DFT (LDA) predicts that the (110) surface plane of MnCu₂Al Heusler alloy (6.2 Å thick film) has a magnetization M of 0.94 μ_B/atom.
optB88-vdW gives the (010) surface of Fe4Co in Fmmm (4.0 Å film) a magnetization M of 2.42 μ_B/atom.
DFT (r2SCAN) predicts that the (001) surface plane of FeCo₄Ni₇ in P1̄ (6.0 Å thick film) has a magnetization M of 1.30 μ_B/atom.
HSE12s predicts that the (101) surface plane of Sr₃Co₂O₄Cl₂ in I4/mmm (7.6 Å thick film) (remark: doubtful: the run may have ended in a false, metastable or unconverged electronic or spin state) has a magnetization M of 0.36 μ_B/atom.
hybrid DFT (HSE06) predicts that the (100) surface plane of ScFeSi in I4/mmm (7.7 Å thick film) has a magnetization M of 0.66 μ_B/atom.
optB88-vdW gives CaCoNiGe₂ in I4̄m2 a magnetization M of 0.14 μ_B/atom.
TPSS predicts that Sc₃Ti₃FeBi₂ in P6̄2m has a magnetization M of 0.30 μ_B/atom.
DFT-PBEsol gives the (100) surface plane of UCoP₂ in P4/nmm (5.5 Å thick film) a magnetization M of 0.48 μ_B/atom.
DFT (LDA) gives Fe₃Ni in R3̄m a magnetization M of 2.03 μ_B/atom.
DFT-PBEsol predicts that EuFe₂Si₂ in I4/mmm (remark: doubtful) has a magnetization M of 1.17 μ_B/atom.
HISS predicts that the (110) surface of BaVS3 in Cmc21 (5.7 Å film) has a magnetization M of 0.20 μ_B/atom.
DFT (r2SCAN) predicts that the (101̄0) surface plane of AgMnSe₂ in P3̄m1 (13.0 Å thick film) has a magnetization M of 1.00 μ_B/atom.
DFT-PBEsol predicts that the (112̄0) surface plane of PrCd₂ in P6/mmm (10.2 Å thick film) has a magnetization M of 0.95 μ_B/atom.
DFT-PBEsol gives the (112̄0) surface plane of KRuTeO₆ in P312 (7.8 Å thick film) (remark: not the ground state) a magnetization M of 0.12 μ_B/atom.
DFT-PBEsol predicts that the (101) surface plane of FeCo₂Al₃ in P4/mmm (5.4 Å thick film) has a magnetization M of 0.48 μ_B/atom.
DFT (r2SCAN) predicts that the (11-20) surface of Co4NiAl3 in R3m (5.2 Å film) has a magnetization M of 0.94 μ_B/atom.
vdW-DF2 predicts that MnCuPt₈Pd₆ in Cmmm has a magnetization M of 0.28 μ_B/atom.
DFT (r2SCAN) predicts that the (001) surface plane of Fe₂Pd₈Al in C2/m (11.6 Å thick film) has a magnetization M of 0.77 μ_B/atom.
BEEF-vdW predicts that the (110) surface plane of YNiF₅ in C2/c (10.1 Å thick film) (remark: not the ground state) has a magnetization M of 0.29 μ_B/atom.
hybrid DFT (HSE06) gives PdNiF₆ in R3̄ a magnetization M of 0.25 μ_B/atom. In experiments on PdNiF6 (R-3), the saturation moment per atom is 0.177 μB (LiSbF6 type, 4.2 K, magnetization vs 1/H).
DFT-PBEsol gives nickel in R3̄m a magnetization M of 0.64 μ_B/atom. In the lab, Ni (Fm-3m) shows a saturation moment per atom of 0.6 μB (bulk value).
rMS-RPBEl predicts that the (110) surface of Ti2FeIr in Fm-3m (6.4 Å film) (remark: doubtful) has a magnetization M of 0.09 μ_B/atom.
DFT-PBEsol gives YFeGe in I4/mmm a magnetization M of 0.07 μ_B/atom.
HISS gives the (100) surface plane of YFe₂BSi in I4mm (5.6 Å thick film) a magnetization M of 0.93 μ_B/atom.